Simulation summary

Crystal, Space group, Theory, Density of states within about 0.2 eV of the Fermi level [states/eV per atom]
Pt2Au3, R-3m, DFT (r2SCAN), 0.429